r²SCAN run on Na2AgAuTeSe (space group No. 25) finished: formation energy referenced to the P4mm phases of Na2Ag2TeSe and Na2Au2TeSe = -8.815 meV per atom